Calculated properties

LAK ΔSCF on r²SCAN geometries gives an In atom (with a share of the trapped electrons; neighbours O at 2.08, 2.18, 2.21 and 2.27 Å; nearest metal Zn at 3.02 Å; 1.75 Å from the defect) at an O vacancy (charge 0; the missing O was bonded to 3 In; nearest metals In at 1.7 Å, In at 1.8 Å, In at 2.1 Å, Zn at 3.1 Å and In at 3.2 Å) in InGaZnO4 with an amorphous structure (remark: not checked against measurements; a learned potential made the glass) a XPS chemical shift ΔEb of the In 3d level relative to its mean in the defect-free film of -0.42 eV.